Simulation summary

crystal  space group  system  theory  result
rutile titanium dioxide  P4_2/mnm  substitutional Ca impurity at the Ti site (Ca_Ti)  DD-RSH-CAM  photoluminescence linewidth at 300 K for recombination of a conduction-band electron with the defect in charge state -1 0.79 eV
monoclinic Al7 In1 N8  Cm  substitutional Mo impurity at the In site (Mo_In), ordered alloy  HSE06 hybrid DFT  photoluminescence linewidth at 300 K for recombination of a conduction-band electron with the defect in charge state +2 0.67 eV